First-principles data

According to RPBE//r2SCAN+rVV10, the reaction Al* + 3 F* + SiI4(g) → Al vacancy + AlF2I(g) + SiFI3(g) at a top Al atom (originally bonded to 5 F) on five-coordinate site of α-AlF₃(011̄2) (A = 1.92 nm² per surface cell) (remark: r2SCAN+rVV10 missed its lab check on which materials etch) has a ΔE_rxn per atom removed (overall reaction) of 3.03 eV.
At the rev-vdW-DF2//r2SCAN+rVV10 level, the reaction Zr* + 4 F* + Hhfac(g) → Zr vacancy + ZrF3(hfac)(g) + HF(g) at a top Zr atom (originally bonded to 6 F) on (100) face of β-ZrF₄ (A = 1.54 nm² per surface cell) (remark: r2SCAN+rVV10 missed its lab check on which materials etch) shows a ΔE_rxn per atom removed (overall reaction) of 2.59 eV.
At the r2SCAN+rVV10 level, the reaction Ag* + Cl* + HNMe2(g) → Ag vacancy + Ag(NMe2)(g) + HCl(g) at a top Ag atom (originally bonded to 4 Cl) on (100)-oriented AgCl surface (A = 1.81 nm² per surface cell) (remark: this method missed its lab check on which materials etch; the whole slab distorted, so it may not be the real surface) shows a ΔE_rxn per atom removed (overall reaction) of 4.69 eV.
At the HSE06-D3(BJ)//r2SCAN+rVV10 level, the reaction Ga* + 3 F* + 3 Si(CH3)3(OCH3)(g) → Ga vacancy + Ga(OCH3)3(g) + 3 SiF(CH3)3(g) at a top Ga atom (originally bonded to 3 F and 2 O) on fluorinated β-Ga2O3(010), with 11.6 F per nm² (1.37 nm² cell) (remark: r2SCAN+rVV10 missed its lab check on which materials etch; the surface is metastable, as it has a lower form) shows a ΔE_rxn per atom removed (overall reaction) of 3.60 eV.